Simulation summary

Compound & Space group & Functional & Result \\
\hline
Mg$_{2}$Ti$_{5}$C$_{3}$ & No. 166 & DFT-r2SCAN & ε″ (interband, 0.5 eV) 58; ε″ (interband, 0.75 eV) 28; ε″ (interband, 1 eV) 23; ε″ (interband, 1.25 eV) 19; ε″ (interband, 1.5 eV) 16; ε″ (interband, 2 eV) 15 \\
C$_{13}$H$_{9}$NOS & No. 4 & r2SCAN+rVV10 & energy above the convex hull 198 meV per atom; cohesive energy per atom 5.33 eV atom⁻¹; D$_{calc}$ 1.55 g/cm³ \\
C$_{25}$H$_{28}$O$_{4}$ & No. 1 & DFT-HSE06 & calculated VBM–CBM gap 4.3 eV \\
Rb3Li2TiF9 & P-3m1 & DFT-r2SCAN & calculated VBM–CBM gap 3.9 eV \\
Li2PbSnBr6 & R3 & DFT-HSE06 & calculated minimum vertical gap between the valence and conduction bands 3.96 eV; calculated band gap including spin-orbit coupling 3.26 eV; calculated minimum direct band gap with spin-orbit coupling 3.30 eV \\
Fe$_{4}$Ni$_{3}$ & No. 191 & DFT-r2SCAN & ε″ (interband, 3 eV) 14; ε″ (interband, 5 eV) 5.1 \\
AcNiF$_{6}$ & No. 12 & r2SCAN+U & abs(m$_{spin}$) on Ni (SOC) 0.90 μB; total spin magnetic moment with spin-orbit coupling 1.00 μB per formula unit \\
BaLaZnRuO6 & P1 & DFT-r2SCAN & electron density-of-states effective mass 4.3 m₀; conduction band effective density of states N$_{c}$ at 300 K 2.3e+20 cm^-3; energy separation to the next conduction band of the same spin 0.09 eV; hole effective mass 6.2 m₀; hole DOS effective mass 6.8 m₀; effective valence band density of states (300 K) 4.5e+20 cm^-3 \\